Simulation summary

Calculations on a C atom (bonded to N and 2 C; one of 2 alike) of intact adsorbed benzotriazole on amorphous Al2O3 with a surface OH density of 7.2 nm⁻² (surface concentration Γ = 0.90 nm⁻²) with HSE06 ΔSCF on r²SCAN+rVV10 geometries (remark: its lab check passed, but had no case like this; one small patch, and a learned potential made the glass; the surface is metastable, as it has a lower form) yield a C 1s binding energy (referenced to the vacuum level of the adsorbate-free surface, calibrated to one measured line) of 291.43 eV.